Computed values

According to DFT (PBEsol), tetragonal Fr2NiH4 in I4/mmm, no. 139 (at 1.5 gigapascals) has a volume of 20.9 Å³ per atom. At the PET-OMat-S (machine-learned potential) level, ScPtCuSn in F-43m shows a lowest optical phonon at the zone centre (negative if imaginary) of 72.40 cm⁻¹. At the DFT (PBEsol) level, rhombohedral NiPbBr6 in R-3, no. 148 shows an elastic constant C44 of 14.74 GPa, a Poisson's ratio (Hill average) of 0.343, a longitudinal speed of sound in a polycrystal of 2.779 km/s, a transverse speed of sound in a polycrystal of 1.359 km/s and an elastic Debye temperature of 151.2 K. At the r2SCAN meta-GGA level, trigonal Mo2CrRuN4 in P-3m1, no. 164 (P-3m1 ordered phase, 18% dissimilar pairs) shows a lattice constant a of 2.835 Å, a lattice constant c of 10.92 Å, a density of 8.759 g/cm³ and a mean distance to the nearest neighbour of 2.107 Å. According to PET-OMat-S (machine-learned potential), tetragonal Mn3PtPd2 in P4/mmm, no. 123 (remark: not the ground state) has an elastic constant C44 of 82.02 GPa, a Poisson's ratio (Hill average) of 0.332, a longitudinal speed of sound in a polycrystal of 4.160 km/s, a transverse speed of sound in a polycrystal of 2.088 km/s and an elastic Debye temperature of 281.8 K. According to HSE06 hybrid DFT, trigonal Pb3MnBi2O9 in P-3m1, no. 164 has an energy of formation of -0.95 eV per atom. According to MACE-MPA-0 (machine-learned potential), tetragonal CaMnAl6 in P4/mmm, no. 123 (remark: doubtful: it relaxed to a cell whose proportions differ from the given one's by over 8%) has a volume of 19.3 Å³ per atom. At the M11 level, monoclinic YAgSn2S4 in P2/m, no. 10 shows a theoretical smallest direct gap of 5.428 eV. According to DFT (PBEsol), Ag2HfSO6 in R3 has an energy of formation of -1.37 eV per atom. According to DFT (PBEsol), tetragonal YBiO4 in I4_1/amd, no. 141 (remark: doubtful) has a mean electronic relative permittivity of 5.992 and a long-wavelength refractive index (mean over directions) of 2.448. According to r2SCAN meta-GGA, orthorhombic Sc3Ni in Cmcm, no. 63 ((001)-plane biaxial strain: -1.5%) has a volume of 20.5 Å³ per atom. According to WC, Mg4S2SeTe in P3m1 has a theoretical smallest direct gap of 1.363 eV. According to MACE-MPA-0 (machine-learned potential), Pd3Au4 in Immm has an energy of formation of -0.08 eV per atom. At the DFT (PBEsol) level, monoclinic Fe6PtPd in C2/m, no. 12 (C2/m-ordered) shows an energy of formation of 0.03 eV per atom. At the DFT (PBEsol) level, rhombohedral Rb4HgP2 in R-3m, no. 166 shows an elastic constant C33 of 38.22 GPa, an elastic constant C44 of 5.28 GPa, a Poisson's ratio (Hill average) of 0.294, a longitudinal speed of sound in a polycrystal of 2.668 km/s, a transverse speed of sound in a polycrystal of 1.440 km/s and an elastic Debye temperature of 141.2 K. According to HSE06 hybrid DFT, MnN in I4/mmm (-2% biaxial strain in the (100) plane) has a net moment of 0.00 μB per atom. According to DFT (PBEsol), tetragonal LaPb in I4_1/amd, no. 141 has a density of 9.405 g/cm³, a mean distance to the nearest neighbour of 3.328 Å, a lattice constant a of 4.706 Å, a lattice constant c of 11.04 Å and a mean distance from the La site to its 12 nearest neighbours of 3.527 Å. At the r2SCAN+D3(BJ) level, monoclinic Bi2Sb4SeTe8 in Cm, no. 8 ((001)-plane biaxial strain: +2.4%) shows an energy relative to the unstrained cell of 8.164 meV/atom and a mean in-plane stress, positive in tension of 1.615 GPa. At the DFT (PBEsol) level, orthorhombic Cd3STe2 in Imm2, no. 44 shows a mean electron mass of 0.07 electron masses. According to r2SCAN meta-GGA, Pb2MgZnTe4 in Pmmm has a density of 6.932 g/cm³, a mean distance to the nearest neighbour of 3.103 Å, a lattice constant a of 4.416 Å, a lattice constant b of 6.218 Å, a lattice constant c of 8.850 Å and a mean distance from the Te site to its 6 nearest neighbours of 3.120 Å. At the rev-vdW-DF2 level, ZrCu3S4 in P-43m (-0.5% biaxial strain in the (001) plane) shows a density of states within about 0.2 eV of the Fermi level of 1.027 states/eV per atom. According to HSE06 hybrid DFT, orthorhombic PbCd3SeTe3 in Pmm2, no. 25 ((001)-plane biaxial strain: +1%) (remark: doubtful) has a mean electron mass of 0.27 electron masses. At the r2SCAN meta-GGA level, Mg2HgZnSe3S in Cm (at 1.5 GPa) shows a volume of 24.5 Å³ per atom. At the OFR2 level, monoclinic C6H9N3S2 in P2_1, no. 4 ((001)-plane biaxial strain: -1.5%) (remark: doubtful) shows a hole mass (harmonic mean over directions) of 3.789 m_e.